## TaP (space group I41md, No. 109), unsupported 1.14-nm-thick nanosheet with (001) faces, made, 8 atomic layers, unlike faces with the top one Ta-terminated, with 9 F atoms/nm² adsorbed in an ordered layer on the top face
r²SCAN results
remark: this method missed its lab check on elements' work functions
WF (avg. of top and bottom faces): 5.57 eV

## adlayer of cod on Al/Cu-terminated θ-CuAl2(101), 1.41 nm² cell, cod: 1,5-cyclooctadiene
rev-vdW-DF2 results
Φ(θ = 0.7 nm⁻²): 4.29 eV
mean atoms-in-molecules (Bader) net charge per adsorbate at 0.7 per square nanometre: -0.65 e
Φ(θ = 1.4 nm⁻²): 4.31 eV
mean atoms-in-molecules (Bader) net charge per adsorbate at 1.4 per square nanometre: -0.99 e
Φ(θ = 2.1 nm⁻²): 4.19 eV
mean atoms-in-molecules (Bader) net charge per adsorbate at 2.1 per square nanometre: -0.74 e

## Ir (space group Fm-3m, No. 225), freestanding 2.04-nm-diameter nanowire oriented along the [100] direction, 88 atoms per repeat
RPBE on rescaled r2SCAN geometries results
remark: this method missed its lab check on elements' work functions
work function: 4.98 eV

## an adlayer of Al(CH3) on Rh(100), 1.16 nm² cell
rev-vdW-DF2 results
Φ(θ = 10.3 nm⁻²): 4.97 eV
mean atoms-in-molecules (Bader) net charge per adsorbate at 10.3 per square nanometre: 1.26 e

## clean Au(111) surface after uptake of 10.3 F atoms/nm², 0.87 nm² cell
rev-vdW-DF2//r2SCAN+rVV10 results
remark: a rebuilt layer, which a real surface needn't reach; r2SCAN+rVV10 missed its lab check on level shifts
work function: 6.85 eV
change in work function from the unmodified surface: 1.41 eV

## rearranged form of bare C54-TiSi2(001), after adsorbing 7.7 N per nm², 1.57 nm² cell
r2SCAN+rVV10 results
remark: a rebuilt layer, which a real surface needn't reach
work function: 4.67 eV
change in work function from the unmodified surface: 0.17 eV

## Nb3Al (space group Pm-3n), free-standing 1.01 nm thick (110) film, 11 atomic layers, both faces Nb-terminated and cut 0.92 Å above the next Al layer
RPBE on rescaled r2SCAN geometries results
remark: this method missed its lab check on elements' work functions
work function: 3.39 eV

## Cu2Al3 (space group P-3m1, No. 164), freestanding 0.47-nm-diameter nanowire oriented along the [2-1-10] direction, 5 atoms per repeat, as Al3Cu2
RPBE on rescaled r2SCAN geometries results
remark: this method missed its lab check on elements' work functions; run without spin, though it may be magnetic
work function: 3.85 eV

## Co (space group P63/mmc, No. 194), unsupported 1.19-nm-thick nanosheet with (0001) faces, made, 6 atomic layers, with 9.6 F atoms/nm² adsorbed in an ordered layer on the top face
RPBE on rescaled PBEsol geometries results
remark: this method missed its lab check on elements' work functions
WF (avg. of top and bottom faces): 5.33 eV

## Ta2Si (space group I4/mcm, No. 140), freestanding 0.64-nm-diameter nanowire oriented along the [001] direction, 10 atoms per repeat, as Ta6Si4
RPBE on rescaled r2SCAN geometries results
remark: this method missed its lab check on elements' work functions; counted from a Fermi level inside its gap
work function: 3.77 eV